Computed values

monoclinic Hf3Si3P8 (C2, No. 5), Hf_Si⁰ defect (6-fold site), 28-atom supercell, elemental reference states / DFT-PBEsol / ΔEf: -1.7 eV
monoclinic Al6NbTa (C2/m, No. 12), Ta_Al⁰ defect (next to 8 Al, 1 Nb and 3 Ta), 24-atom supercell, elemental reference states / PET-OMat-S (machine-learned potential) / ΔEf: 1.3 eV
trigonal SnSi3CGe3 (P3m1, No. 156), V_Ge⁰ defect (site 2 of 3), 32-atom supercell, elemental reference states / DFT-PBEsol / ΔEf: 2.7 eV
orthorhombic MoW2Ge2Si4 (Imm2, No. 44), V_Ge⁰ defect, 27-atom supercell, elemental reference states / DFT-PBE / ΔEf: 2.0 eV
Ba2TiSnO6 (Amm2), neutral O vacancy (next to 1 Ti), 30-atom cell, from the pure elements / SevenNet-l3i5 (machine-learned potential) / ΔEf: 5.0 eV
Ga2AlP3 (P3m1), neutral P vacancy (next to 3 Al and 1 Ga), 24-atom cell, from the pure elements / DFT-PBE / ΔEf: 3.8 eV
theta-CuAl2, Cu_Al⁰ defect, Al-rich environment, 24 atoms per supercell / SevenNet-l3i5 (machine-learned potential) / ΔEf: 0.6 eV
orthorhombic Al4NiRhRu2 (Pmm2, No. 25), V_Rh⁰ defect, 32-atom supercell, elemental reference states / DFT-r2SCAN / ΔEf: 2.7 eV
tetragonal AlRe2 (I4/mmm, No. 139), V_Al⁰ defect, Al-rich environment, 27 atoms per supercell / SevenNet-l3i5 (machine-learned potential) / ΔEf: 3.2 eV
monoclinic Sn9Si (Cm, No. 8), V_Sn⁰ defect (site 7 of 9), Sn-rich environment, 30 atoms per supercell / DFT (LDA) (remark: doubtful: it includes the strain energy of another functional's geometry) / ΔEf: 1.9 eV
orthorhombic Ni2PdPt3Fe2 (Cmmm, No. 65), Fe_Ni⁰ defect, 32-atom supercell, elemental reference states / DFT-PBE / ΔEf: 0.0 eV
orthorhombic AgCa (Cmcm, No. 63), V_Ca⁰ defect, Ag-rich environment, 24 atoms per supercell / DFT-PBE (remark: doubtful: it includes the strain energy of another functional's geometry) / ΔEf: 1.2 eV
trigonal Si6C5Ge (P31m, No. 157), V_Si⁰ defect (site 3 of 3), 36-atom supercell, elemental reference states / PET-OMAD-S (machine-learned potential) / ΔEf: 2.2 eV
rhombohedral Al4C3 (R-3m), neutral Al vacancy (site 2 of 2), 28-atom cell, C-rich / DFT-r2SCAN (remark: doubtful: it includes the strain energy of another functional's geometry) / ΔEf: 4.5 eV
tetragonal TiZr3O8 (I-42m, No. 121), V_O⁰ defect (3-fold site), 24-atom supercell, elemental reference states / optB88-vdW (remark: doubtful: it includes the strain energy of another functional's geometry) / ΔEf: 6.1 eV
trigonal AlInScN3 (P3m1, No. 156), N_i⁰ defect, 24-atom supercell, elemental reference states / DFT-PBEsol (remark: doubtful: it includes the strain energy of another functional's geometry) / ΔEf: 2.8 eV